Simulation summary

Y4TeSe5 (C2/m) / r2SCAN+rVV10 / electron m* (∥ b): 0.24 m_0 / effective mass of electrons along the crystallographic c axis: 0.25 m_0
CaLa2SiN (P4/mmm) / r2SCAN meta-GGA / size of the La NMR quadrupolar coupling CQ: 144 MHz / La NQR frequency ν_NQR (highest line): 30.8 MHz / electric field gradient Vzz at Si: -1.07 ×10²¹ V/m² / EFG asymmetry parameter η at the Si site: 0.00 / electric field gradient Vzz at N: 2.12 ×10²¹ V/m² / EFG asymmetry parameter η at the N site: 0.00
CaAl2O4 (monocalcium aluminate) (P21/m) / r2SCAN shifted to the HSE06 gap / direct-transition absorption onset at α = 1 × 10⁴ cm⁻¹: 6.99 eV / theoretical absorption edge offset above Eg: 0.11 eV / direct-transition absorption onset at α = 10 × 10⁴ cm⁻¹: 7.44 eV / direct contribution to the absorption coefficient at 589 nm: 0.00 per μm / ideal solar cell efficiency for a 0.5 μm thick absorber with direct absorption only: 0.0 %
Li2PbSiS4 (I-42m) / r2SCAN shifted to the HSE06 gap / refractive index extrapolated to infinite wavelength: 2.51 / ε∞: 6.29 / n(589 nm): 2.71 / optical anisotropy Δn in the long-wavelength limit: 0.014 / birefringence at 589 nm: 0.007 / Abbe coefficient: 9.0
Ta2S (Pbcm) / r2SCAN meta-GGA / Bader volume averaged over Ta sites: 16.6 Å³ / Bader volume averaged over S sites: 19.5 Å³
Na4ZnPd3O8 (C2/m) / r2SCAN meta-GGA / formation energy: -1.18 eV atom⁻¹
MgZn2Al3 (Immm) / r2SCAN meta-GGA / ε′(633 nm): -17 / imaginary part of the relative permittivity at 633 nm: 48
Cu2ICl (I-42d) / r2SCAN meta-GGA / 3d orbital population per Cu atom (occupied states): 9.9 / occupied Cu 3d band center relative to the valence band maximum: -1.45 eV / 5p orbital population per I atom (occupied states): 5.4 / occupied I 5p band center relative to the valence band maximum: -3.91 eV / 3p orbital population per Cl atom (occupied states): 5.6 / occupied Cl 3p band center relative to the valence band maximum: -5.55 eV
SrWMnP2 (I-4m2) / r2SCAN meta-GGA / mean imaginary part of the interband dielectric function from 800 to 2500 nm: 19
La2Pd2Al (Immm) / r2SCAN meta-GGA / formation energy: -0.82 eV atom⁻¹
Sc2TaPt9 (P4/mmm) / r2SCAN meta-GGA / interband part of Im ε(ω) at a photon energy of 0.5 eV: 19 / interband part of Im ε(ω) at a photon energy of 0.75 eV: 20 / interband part of Im ε(ω) at a photon energy of 1 eV: 21 / interband part of Im ε(ω) at a photon energy of 1.25 eV: 28 / interband part of Im ε(ω) at a photon energy of 1.5 eV: 27 / interband part of Im ε(ω) at a photon energy of 2 eV: 30
Li2PbIrO6 (R3) / HSE06 hybrid DFT / theoretical Eg: 1.22 eV
Eu3MoO6 (R-3) / r2SCAN meta-GGA / V/N: 15.1 Å³/atom
La3IrSi2 (Pnma) / r2SCAN meta-GGA / average La Bader charge: 1.35 e / average Ir Bader charge: -1.63 e / average Si Bader charge: -1.21 e
Nb2MoTe6 (C2/m) / r2SCAN+rVV10 / size of the Mo NMR quadrupolar coupling CQ: 5.00 MHz / Mo NQR frequency ν_NQR (highest line): 1.43 MHz
MnPd7As2 (I4/mmm) / r2SCAN meta-GGA / relative change in magnetic moment per unit volumetric strain, (dM/M)/(dV/V): 0.17 / bulk modulus: 154 GPa